Computed values

When Ca6MgCu5PbP5 (space group P-62m) is calculated with r2SCANh, the atomic volume is 20 A^3/atom.